{"compound": "ZnIn2Se4 (zinc indium selenide)", "space_group": "I-4", "measured": "smallest direct gap = 1.82 eV (thiogallate, 300 K, optical)", "method": "HSE06@PBE", "calculated direct band gap [eV]": 1.784}
{"compound": "cubic perovskite cesium calcium bromide", "space_group": "Pm-3m", "method": "PBEsol", "V/N [Å³ per atom]": 36.0}